DFT (PBEsol) gives LaHf$_{6}$N$_{9}$ (space group P$\bar{3}$1m, No. 162) a K$_{0}$ of 159 GPa.
mBJ gives Al$_{8}$C$_{3}$N$_{4}$ (space group R3m, No. 160) a calculated mBJ band gap indirectness (E$_{dir}$ − E$_{g}$) of 0.79 eV.